Simulation summary

AgAl₅S₈ (space group F4̄3m, No. 216); r2SCAN; volume 18.5 Å³ per atom
cubic Y2O3 (space group Ia-3); r2SCAN+rVV10; energy of formation -3.92 eV per atom [lab value: formation enthalpy = -1906.7 kJ/mol]
Bi₃O₆Y (space group Ia3̄, No. 206), (111) face; r2SCAN; surface energy 0.29 J/m²
O₁₂RuY₆ (space group R3̄, No. 148); r2SCAN; elongation of the equilibrium shape 1; flatness of the equilibrium shape 1.07; share of the equilibrium shape on its main form of face 72 %; mean surface energy of the equilibrium shape 0.89 J/m²; formation energy of a 5 nm particle -3.172 eV per atom; sphericity of the equilibrium shape 0.845
Cu2AlBSe4 (space group I-4); r2SCAN; bulk modulus 83 GPa
LuSeBr (space group Pmmn); HSE06; calculated band gap 3.10 eV
copper(I) vanadate (Cu₃VO₄) (space group I4̄2m, No. 121); r2SCAN+rVV10; energy of formation -1.38 eV per atom
Ga₅P₃Te₃ (space group Cc, No. 9); HSE06; volume 24.9 Å³ per atom
Co₃Ni₂Y (space group P6/mmm, No. 191), (101̄0) face; r2SCAN; adsorption energy of O by r2SCAN -2.581 eV
LuMoO₄ (space group C2/c, No. 15); HSE06; calculated least direct gap 1.56 eV; density 7.90 g/cm³; energy above competing phases 21 meV/atom
Mg3Nb6O11 (space group P-3m1); PBEsol; net moment 0.00 μB per atom
O₃₂RuSn₃Zr₁₂ (space group R3m, No. 160); HSE06; calculated band gap 3.26 eV
AgKSn₃ (space group I4mm, No. 107), (114) face; r2SCAN+rVV10; surface energy 0.60 J/m²
ScVSi (space group Immm); r2SCAN+rVV10; energy of formation -0.66 eV per atom
Ba8Sr8HfTi15O48 (space group I4mm); r2SCANh; calculated band gap 3.14 eV
SrLaNiTaO6 (space group Cm); r2SCAN+U; density 7.40 g/cm³; energy above competing phases 16 meV/atom